DFT results

formula  symmetry  case  functional  density of states within about 0.4 eV of the Fermi energy [states/eV per atom]  strain energy [meV/atom]  half-trace of the in-plane stress tensor (compression negative) [GPa]
Zr3Sc3Ru2Pd4  I4/mmm  (110) plane strained biaxially by +0.8%  HSE06  0.492  2.060  2.139